PdAg₅Sn₂ intermetallic (space group P3m1), (112̄0) face, d_slab = 4.6 Å by r2SCAN -> surface energy 0.7 J/m2
(010) Cd₃Se₂Te surface (space group Imm2), d_slab = 13.2 Å by PBEsol -> surface energy 0.3 J/m2
ordered MoSi₀.₅Ge₁.₅ (space group Cm) by HSE06 -> density of states within about 0.4 eV of the Fermi level 0.091 states/eV per atom
Mg₃Ir₂Ag intermetallic, film with its surfaces parallel to the (110) planes, ~11 Å thick, indexed on the ordered crystal's axes, outermost Ag replaced by Au by PBEsol -> work function 4.4 eV
Ru3GaAl2 (space group Cmmm), (010) surface, 6.3 Å film by HSE03 -> work function 4.9 eV
PdNi₄ intermetallic (space group I4/mmm), (101) face, d_slab = 10.1 Å by HSE06 (remark: doubtful: the cells may be in different spin or electronic states, so their differences needn't come from the stated change) -> density of states within about 0.2 eV of the Fermi level 0.307 states/eV per atom, spin polarisation near the Fermi level -25.21 %, largest spin moment on one atom 1.237 μB
BaCuSn (space group C2/m), (110) surface, 12.4 Å film by PBEsol -> surface energy 0.8 J/m2
titanium platinum selenide TiPtSe₄ (space group C2/m), 2D sheet, 1L by rVV10 -> formation energy -0.6 eV/atom
magnesium zirconium nitride MgZr₄N₅ (space group I4/m), point defect C_{N} (next to 2 Mg and 4 Zr), 1 in every 15 substituted by LAK -> density of states within about 0.4 eV of the Fermi level 0.216 states/eV per atom
Rb₃Li₃Zn₂CdS₆ (space group F222) by r2SCAN -> electron effective mass 0.28 m_e
titanium iridium boride Ti₂Ir₆B (space group P4/mmm), point defect Pd_{Ir} (13-fold site), 1 in every 24 substituted by PET-OMat-S (machine-learned potential) -> substitution energy 0.3 eV
(010) Mg₃Se₂Te surface (space group Cc), d_slab = 13.0 Å by r2SCAN+rVV10 -> ionization potential 6.4 eV
K3CrO8 (space group I-42m), neutral O interstitial, 24-atom cell by M06-SX -> calculated widest gap near the Fermi level 3.539 eV, calculated gap between filled and empty levels 3.539 eV, net spin moment of the cell 2 μB, largest spin moment on one atom 1.633 μB
Ti2AgAl3 (space group P3m1), neutral Ti-on-Ag antisite, 24-atom cell by AM05 -> density of states within about 0.4 eV of the Fermi level 0.801 states/eV per atom
Al₄PAs₂Sb (space group Amm2), neutral point defect P_{Al} (next to 2 As and 2 P), relative to the pure elements, supercell of 32 atoms by HSE06 (remark: doubtful: it includes the strain energy of another functional's geometry) -> formation energy 3.3 eV
(100) RbICl surface (space group P1̄), d_slab = 18.3 Å by r2SCAN -> mean distance to the nearest neighbour 3.027 Å, distance between the film's outermost nuclei 16.17 Å, shortest distance between two atoms 2.764 Å
(101̄0) Zr₆GeBi₂ surface (space group P6̄2m), d_slab = 13.2 Å by LDA (remark: doubtful: it includes the strain energy of another functional's geometry) -> surface energy 1.5 J/m2
MoRu₂Ni₂ intermetallic (space group I4mm) by PBEsol -> formation energy 0.1 eV/atom
MgPt3O6 (space group Cmmm), Sc substituting for Mg, 1 in 4 by mBEEF (remark: doubtful: the moment doesn't fit the electron count, so bands are partly filled on this k-mesh) -> calculated widest gap near the Fermi level 0.202 eV, calculated gap between filled and empty levels 0.000 eV
M-type LuTaO₄, point defect Nb_{Lu}, 1 in every 4 substituted by HSE06 -> calculated widest gap near the Fermi level 3.061 eV, calculated gap between filled and empty levels 1.794 eV, net spin moment of the cell 2 μB, largest spin moment on one atom 1.516 μB
cesium manganese fluoride Cs₃MnF₇ (space group P4/mbm) by r2SCAN -> lattice constant a 8.333 Å, lattice constant c 6.240 Å [observed: a = 8.369, c = 6.233 Å (K3SiF7 type)]
φ-AgIn2 (space group I4/mcm), Hf substituting for In, 1 in 16 by optB88-vdW (remark: doubtful: it includes the strain energy of another functional's geometry) -> substitution energy 0.7 eV
Sr3RhIn3Sn2 (space group P-62m), (10-10) surface, 20.0 Å film by HSE06 -> calculated band gap 0.0 eV
rubidium silver niobium sulfide Rb₂AgNbS₄ (space group Fddd), (010) face, d_slab = 13.5 Å by r2SCAN -> surface energy 0.2 J/m2
TiTaO4 (space group P2/c) by OFR2 -> magnetic moment 0.2 μB/atom
La2AsBi (space group R-3m), (11-20) surface, 8.9 Å film by r2SCAN+SOC -> ionization potential 3.4 eV
CaSnO3 (space group R-3), Gd substituting for Ca, 12.5% Gd by r2SCAN0 (remark: doubtful) -> net spin moment of the cell 7 μB, largest spin moment on one atom 6.949 μB
ZrPtNi₄ intermetallic (space group F4̄3m) by SevenNet-l3i5 (machine-learned potential) -> bulk modulus 208 GPa
Ca₂AgIn₈ intermetallic (space group P4/mmm) by LDA -> density of states within about 0.4 eV of the Fermi level 0.440 states/eV per atom
BiSb₃SeTe₅, point defect Mg_{Sb} (site 2 of 3) in a sheet, 1 in every 6 substituted by PBEsol (remark: doubtful) -> work function 5.2 eV
barium lanthanum tantalum oxide Ba₂LaTaO₆ (space group R3̄), point defect Se_{O}, 1 in every 18 substituted by PBEsol -> calculated widest gap near the Fermi level 2.474 eV, calculated gap between filled and empty levels 2.474 eV
(010) IrSbAs surface (space group P2₁/c), d_slab = 9.5 Å by PBEsol -> work function 4.9 eV